{"compound": "hexagonal CNb₂O", "space_group": "P6̄m2, #187", "system": "+3% [112̄0]/[11̄00] shear strain", "method": "PBE", "average nearest-neighbour interatomic distance [Å]": 2.240, "minimum distance from O to its nearest neighbors [Å]": 2.288, "longest center-to-vertex distance in the O coordination polyhedron [Å]": 2.315}
{"compound": "monoclinic CrBr₂ (chromium(II) bromide)", "space_group": "C2/m, #12", "system": "at 3 gigapascals", "method": "rVV10", "remark": "not the ground state", "Hill-averaged shear modulus GH [GPa]": 14.96, "Young's modulus (Voigt–Reuss–Hill average) [GPa]": 39.89, "maximum atom-resolved spin moment [Bohr magnetons]": 3.464, "Hill-averaged Poisson ratio": 0.333}
{"compound": "orthorhombic HgMgTe₃Zn", "space_group": "Imm2, #44", "system": "uniaxially strained by -1% along [010]", "method": "PET-OMAD-S (machine-learned potential)", "ΔE vs. the undeformed cell [meV atom⁻¹]": 0.425, "axial stress under uniaxial loading (tensile positive) [GPa]": -0.413}
{"compound": "hexagonal CoFeSn₂", "space_group": "P6/mmm, #191", "system": "+3.6% isotropic strain within the (0001) plane", "method": "MACE-MPA-0 (machine-learned potential)", "V/N [Å^3/atom]": 18}
{"compound": "orthorhombic CoFe₃Ni", "space_group": "Fmm2, #42", "system": "-2.4% isotropic strain within the (100) plane", "method": "PET-OMat-S (machine-learned potential)", "V/N [Å^3/atom]": 11}
{"compound": "Bi2Te2Se", "space_group": "R3m", "system": "+1.6% uniaxial strain along [1-100], other dimensions held", "method": "PBE+D3(BJ)", "CBM effective mass [m₀]": 0.11}
{"compound": "C15 CaPd2", "space_group": "Fd-3m", "method": "LDA", "V/N [Å^3/atom]": 18}
{"compound": "monoclinic ordered Ge₀.₁₂₅Si₀.₈₇₅", "space_group": "Pm, #6", "system": "uniaxially strained by +2.4% along [001], zero transverse strain", "method": "r2SCAN", "lowest optical phonon frequency at Γ (imaginary shown as negative) [1/cm]": 92.12}
{"compound": "ordered W₀.₅Mo₀.₅S₂", "system": "2D slab, uniaxial strain of +3% in the sheet plane, transverse to the shortest primitive vector", "method": "PBEsol", "electron affinity (EA) [eV]": 4.2}
{"compound": "trigonal PtS₆Sn₂", "space_group": "P3̄m1, #164", "method": "LDA", "lowest optical phonon frequency at Γ (imaginary shown as negative) [1/cm]": 35.83}
{"compound": "orthorhombic HfSe₂ (hafnium diselenide)", "space_group": "Pca2₁, #29", "method": "PBE+D3(BJ)", "ΔHf [eV atom⁻¹]": -1.2}
{"compound": "orthorhombic AlNbO₄ (aluminum niobate)", "space_group": "Cmmm, #65", "system": "+2% equibiaxial strain in (001), other strain components zero", "method": "PBE", "CBM effective mass [m₀]": 0.83}